DFT results

one Pb atom on a perfect, vacancy-free 1H-TaS2 ML sheet (freestanding); rev-vdW-DF2 (remark: not checked against measurements); through-sheet diffusion barrier from where the atom lands: 6.40 eV
the reaction N(CH3)2* + H2O* → HN(CH3)2* + OH* on W(110); harmonic transition-state theory on RPBE//rev-vdW-DF2; log10 of the forward rate constant in s⁻¹ at 200 °C, per site at unit coverages: 8.8; log10 of the forward rate constant in s⁻¹ at 300 °C, per site at unit coverages: 9.4; log10 of the forward rate constant in s⁻¹ at 400 °C, per site at unit coverages: 9.9; log10 of the reverse rate constant in s⁻¹ at 300 °C, per site at unit coverages: 5.7
gas-phase reaction ScCp2(SiMe3) → ScCp2 + SiMe3; a collision-limit estimate on CCSD(T)//PBE0-D3(BJ) (remark: not checked against measurements); log10 of the upper-bound first-order rate constant (s⁻¹) in the high-pressure limit at 200 °C: -6.4; log10 of the upper-bound first-order rate constant (s⁻¹) in the high-pressure limit at 300 °C: -1.9; log10 of the upper-bound first-order rate constant (s⁻¹) in the high-pressure limit at 400 °C: 1.3
clean (001) face of TiSi2 in the C54 structure, C atom (in C2H6In; bonded to 3 H and In) of reacted InMe3 (split into C2H6In (on Si and Ti) and CH3 (on Si)), at a coverage of 0.64/nm²; r2SCAN+rVV10 (remark: the thin slab distorts; the surface is metastable, as it has a lower form; other products may be lower); interatomic distance between bonded C and H atoms: 1.09 angstrom; interatomic distance between bonded C and In atoms: 2.16 angstrom; height relative to the topmost heavy atom of the surface before adsorption: 4.0 angstrom
F_i in an a-HfO2 stack with TiN(001) electrodes on both sides, N = 8.6×10¹³ cm⁻², 1.7 Å from the electrode's outermost plane at interface 1; LAK (remark: one site in one model); Bader electron transfer from the defect to the electrode: -0.49; Bader charge on F: -0.80 e
diamond cubic elemental silicon, complex formed by the H interstitial and the C interstitial, charge 0, spin 1/2, about C1 symmetry, nucleus: Si with 1 C at 1.89 Å and 3 Si at 2.32 to 2.43 Å, 3.15 Å from the atom with the most spin; DD-PBE0 on HSE06 geometries (remark: the isotropic part lacks core polarization); ²⁹Si isotropic hyperfine coupling constant: -53.8 MHz; anisotropic part b of the silicon-29 hyperfine interaction (where A∥ = a + 2b): -1.48 MHz
BaIrIn4 (Pmma), r2SCAN structure, axes b < c < a; LAK; specific Sharvin conductance, (111) plane: 0.296 ×10¹⁵ S/m²
uncovered monoclinic HfO2 (001), etch step Cl2(g) → Cl (on 1 Hf and 1 O) + Cl (on 2 Hf) (Cl2 breaking its Cl-Cl bond), 1.06 nm² slab cell; HSE06-D3(BJ)//r2SCAN+rVV10 (remark: not checked against measurements; a barrierless path may exist; a higher saddle may lie on the way; the saddle covers only a later part of the step; the saddle covers only part of the step; the saddle may be that of another motion; the surface is metastable, as it has a lower form); barrier height for the reverse reaction: 0.44 eV
the reaction Co(Cp)* → Co(cyclo[CCHCHCHCH])* + H* on Si-terminated CoSi2(111) precovered with 2.0 Co(Cp) per nm², 1.49 nm² cell; optB88-vdW//rev-vdW-DF2 (remark: this method puts whole depositions too far uphill); surface reaction energy ΔE, each adsorbate in its own cell: 0.46 eV
amorphous SiO2 with 4.1 Si-CH3 per nm², C atom (in C3H6O2; bonded to 2 O and C, and to C of the surface) of reacted EtCOOH (turned into C4H9O2 (with CH3 from the slab, on Si)), coverage 0.69 per nm²; r2SCAN ΔSCF on r2SCAN+rVV10 geometries (remark: its lab check passed, but had no case like this; one small patch, and a learned potential made the glass; other products may be lower); carbon 1s ionisation energy referred to the adsorbate-free surface's vacuum level after calibration against a single measured line: 293.07 eV
short-circuited Mo(110)/Hf0.5Zr0.5O2(001)/Mo(110) capacitor with a polar Pca2_1 film, 8 cation planes thick, ordered alloy, bcc Mo strained to fit the film, abrupt single-domain model, polarization counted from cubic fluorite, with Ti in place of all the outermost cations at its top interface, polarized away from the top interface; PBEsol on r2SCAN+rVV10 geometries (remark: the same calculation in HSE06 missed its lab check); Φ_n (P pointing away from the interface): 1.09 eV; conduction-band offset from the electrode Fermi level (P toward the interface): 1.27 eV; p-type Schottky barrier with polarisation pointing away from the interface: 2.96 eV; depth of the valence-band maximum below the electrode Fermi level (P toward the interface): 2.77 eV
gas-phase ion-pair formation e⁻ + ZnCpMe → ZnCp⁺ + CH3⁻ + e⁻; r2SCAN-D4//ωB97X-D3(BJ) (remark: not checked against measurements); thermodynamic threshold energy at 0 K: 10.72 eV
amorphous multicomponent oxide with In, Ga and Zn cations in a mole ratio of 1:4:1, O atom (bonded to 2 In and 1 Ga; 3.33 Å from the defect) at an O vacancy (charge +2; the missing O was bonded to 1 In and 2 Ga; nearest metals Ga at 2.6 Å, In at 2.7 Å, Ga at 3.1 Å, Ga at 3.3 Å and Zn at 3.4 Å); r2SCAN (remark: not checked against measurements; a learned potential made the glass; includes a lasting rearrangement of the glass; without the cell's charged background, about 0.2 eV higher per unit of positive charge; with the core hole its sign may differ); O 1s binding energy shift without final-state effects, relative to the O average in the defect-free film: 0.27 eV; O 1s BE shift (initial state only, same atom, defective minus pristine): 0.19 eV
Pt(MeCp)Me3 adsorbed on bare bixbyite Y2O3(111), coverage 0.52 per nm², intact; rev-vdW-DF2//r2SCAN+rVV10 (remark: not checked against measurements; partly dissociated, with a bond stretched by over 18%); adsorption energy E_ads (negative = exothermic): -1.11 eV
clean Cu(111), reaction MoCl4* → MoCl3* + Cl* (further dissociation; following MoCl5 → MoCl4* + Cl*; the grafted Mo is bonded to three Cu of the surface), in-plane supercell area 0.88 nm²; r2SCAN+rVV10 (remark: the saddle may be that of another motion); Bader atomic charge Q(Cu) of the reacting atom in the transition-state structure: 0.15 e; Bader atomic charge Q(Mo) of the reacting atom in the transition-state structure: 1.24 e; Bader atomic charge Q(Cl) of the reacting atom in the transition-state structure: -0.55 e
HfS2 on ZrS2 (antiparallel heterobilayer, AbC AcB → AbC BaC sliding), stacking sequence read from the bottom up, capital letters denote anions, lattice-matched by strain; optB86b-vdW (remark: not checked against measurements; sensitive to the choice of valence shells); interlayer binding energy (in AbC AcB stacking): 20.86 meV/Å²; sliding barrier (out of AbC AcB stacking): 12.88 meV per unit cell; sliding barrier per area (out of AbC AcB stacking): 1.127 meV/Å²; sliding barrier (out of AbC BaC stacking): 10.55 meV per unit cell; peak interlayer shear stress (out of AbC AcB stacking): 262 MPa
Si0.5Ge0.5(100)-(2×1), with one H on each dimer atom, after replacing 1.6 H per nm² by Br, 1.23 nm² slab cell; r2SCAN+rVV10 (remark: one random arrangement of the alloy); pre-modification mean Bader charge of surface Si that becomes bonded to 1 added Br: 0.81 e; Q_Bader (mean, after modification) of surface Si bonded to 1 added Br: 0.66 e; mean back-bond length before the modification step for surface silicon that takes up 1 added Br (only bonds to germanium and silicon that remain intact): 2.395 angstrom; avg. length of intact Si–Ge/Si–Si back bonds, after modification, surface Si with 1 added Br: 2.395 angstrom
reaction Rh(Me-amd)(CO)2* + H* → Rh(CO)2* + HMe-amd* on Rh(111), HMe-amd: N,N'-dimethylacetamidine, Me-amd: N,N'-dimethylacetamidinate; RPBE//rev-vdW-DF2 (remark: DFT didn't follow the whole path); E_a relative to separately adsorbed reactants: 0.70 eV
CF2 on fluorinated α-Al2O3(0001), bridging F density 15.3 × 10¹⁴ cm⁻², 0.73 intact molecules per nm²; r2SCAN+rVV10 (remark: not checked against measurements); adsorption energy E_ads (negative = exothermic): -0.18 eV
wurtzite gallium mononitride (P6_3mc, hexagonal), Mn dopant on a Ga site, charge 0, spin 2, about C3v symmetry, nucleus: Mn with 4 N at 1.91 to 2.01 Å, part of the defect and with the most spin; PBEsol on HSE06 geometries (remark: not checked against measurements); manganese-55 quadrupolar coupling constant: 93.9 MHz
the gas-phase dissociative electron attachment e⁻ + Hf(SiH3)Cl3 → HfCl3 + SiH3⁻; B2GP-PLYP-D3(BJ)//ωB97X-D3(BJ) (remark: not checked against measurements); thermodynamic threshold energy at 0 K: 1.46 eV
gaseous C9H27PSi3 (SMILES C[Si](C)(C)P([Si](C)(C)C)[Si](C)(C)C), from the crystal with space group P21/c, 4 formula units per primitive cell; rev-vdW-DF2; net dipole moment: 1.15 D; lowest harmonic vibrational wavenumber: 58 cm-1; mean r(Si–P): 2.266 angstrom; mean r(Si–C): 1.887 angstrom
Zn impurity at the (10-12) symmetric tilt boundary with [1-210] tilt axis in hexagonal close-packed Ru, replacing ruthenium 3.4 Å from the grain-boundary plane, one solute atom for every 0.69 nm²; r2SCAN (remark: this method missed its lab check); segregation energy relative to a substitutional site in bulk Ru (negative = favorable segregation): -0.22 eV
SiHCH3 adsorbed on Si-terminated tetragonal MoSi2(112); r2SCAN+rVV10//rev-vdW-DF2 (remark: the same calculation in rev-vdW-DF2 missed its lab check); E_form (ref. CH4(g), SiH4(g), H2(g)): -0.47 eV
stack of α-In2Se3-type In2S3 (fourfold side down), α-In2Se3-type In2S3 (fourfold side up) and α-In2Se3-type In2S3 (fourfold side down) (bottom to top) in AbBcA BcAaB AbBcA stacking, sites labeled bottom to top, uppercase for anions and lowercase for cations; rev-vdW-DF2 (remark: not checked against measurements); a (fixed at the monolayer value): 3.891 angstrom; interlayer binding energy E_b per interface: 16.25 meV Å⁻²; out-of-plane potential difference (top minus bottom, in vacuum): -1437.3 mV; vertical 2D polarization (up is positive): -12.726 pC/m
gaseous carbon tetrafluoride (CF4), C atom (bonded to 4 F), one molecule in free space; r2SCAN ΔSCF on r2SCAN+rVV10 geometries; C 1s core ionization energy (vacuum-level reference, calibrated using one measured peak): 301.72 eV; C 1s XPS peak shift in binding energy, referenced to C with 4 bonded H neighbours in CH4 vapour: 10.88 eV; initial-state contribution to the carbon 1s chemical shift from carbon with 4 bonded hydrogen neighbours in CH4 vapour: 10.13 eV; final-state contribution to the C 1s core-level shift relative to C bonded to 4 H in gas-phase CH4: 0.75 eV
the gas-phase ion-pair formation e⁻ + CoCl(CO) → Co(CO)⁺ + Cl⁻ + e⁻; CCSD(T)//ωB97X-D3(BJ) (remark: not checked against measurements); thermodynamic threshold energy at 0 K: 8.06 eV
hexagonal lanthanum(III) oxide, La vacancy, charge -2, spin 1/2, about Cs symmetry, nucleus: La with 7 O at 2.31 to 2.79 Å, 2.73 Å from the atom with the most spin, mean of 2 alike; HSE06 (remark: this charge is never the stable one; the state is in doubt); net spin within the atom's Voronoi cell: 0.000 electrons; net p-electron spin within the atom's projector augmented-wave sphere: 0.002 electrons; integrated d spin density inside the atomic PAW sphere: -0.002 electrons
a free-standing (-101) film of 8 cation layers cut from monoclinic (P21/c) Hf0.5Zr0.5O2, Hf and Zr in alternate planes, with 5 H2O taken up on each face per 35 Å² cell; PBEsol on r2SCAN+rVV10 geometries (remark: not checked against measurements); formation energy relative to monoclinic P21/c bulk and gas-phase H2O at 0 K: -261.3 meV per cation
amorphous Ga2O3, O atom (neighbours Ga at 1.84 Å (which has 4 O), Ga at 1.96 Å (5 O), Ga at 2.04 Å (4 O); 2.48 Å from the defect) at an O vacancy (charge 0; the missing O was bonded to 3 Ga; nearest metals Ga at 1.4 Å, Ga at 1.6 Å, Ga at 2.1 Å, Ga at 3.0 Å and Ga at 3.4 Å); r2SCAN (remark: not checked against measurements; a learned potential made the glass; with the core hole its sign may differ); O 1s binding energy shift without final-state effects, relative to the O average in the defect-free film: 0.27 eV; O 1s BE shift (initial state only, same atom, defective minus pristine): 0.48 eV
the gas-phase reaction GeH3(NHMe) → GeH2 + MeNH2; ωB97M-V//PBE0-D3(BJ) (remark: not checked against measurements); ΔH^‡(298 K), single step: 227.2 kJ/mol; G_TS − G_reactants at 298 K and 1 bar, single step: 228 kJ/mol; G_TS − G_reactants at 500 K and 1 bar, single step: 228 kJ/mol; G_TS − G_reactants at 700 K and 1 bar, single step: 229 kJ/mol
clean Pd(110), recoil ejection of Pd from the surface, Pd PKA (outermost, 7 Pd–Pd bonds to the surface), E_PKA = 5.061 eV at 0° to the outward normal, 0.86 nm² cell, 0 K, 1 trajectory; r2SCAN molecular dynamics; restoring force on Pd at 17.2 fs: 1.64 eV/Å; restoring force on Pd at 36.91 fs: 1.83 eV/Å; restoring force on Pd at 59.46 fs: 1.74 eV/Å; restoring force on Pd at 81.36 fs: 1.46 eV/Å; restoring force on Pd at 113 fs: 1.10 eV/Å; restoring force on Pd at 148.98 fs: 0.71 eV/Å